DFT results

Q: What does hybrid DFT (HSE06) give for the (111) surface plane of cubic Mg₆Si₂N in Fm3̄m, No. 225 (d_slab = 14.6 Å) (remark: doubtful: it includes the strain energy of another functional's geometry)?
A: The surface formation energy is 0.73 J/m2.

Task: estimate the OFR2 result for TaSnS2Se2 in P-3m1.
Answer: density of states within about 0.4 eV of the Fermi energy 0.300 states/eV per atom

Task: estimate the PET-MAD-S 1.6 (machine-learned potential) result for rhombohedral Ga₇P₃As₄ in R3m, No. 160.
Answer: arithmetic mean of the Voigt and Reuss shear moduli 43.79 GPa, E_VRH 108.5 GPa, c11 135.5 GPa, c12 40.43 GPa, c13 31.46 GPa and c33 144.8 GPa

Task: estimate the hybrid DFT (HSE06) result for the (110) surface plane of tetragonal Ta₅Ru in P4/mmm, No. 123 (d_slab = 11.3 Å) (remark: doubtful: it includes the strain energy of another functional's geometry).
Answer: surface formation energy 2.84 J/m2